Simulation summary

* removal of SiH3 from gaseous AlH(SiH3) to leave AlH: CCSD(T)//ωB97X-D3(BJ) (remark: not checked against measurements) bond dissociation energy at 0 K 1.50 eV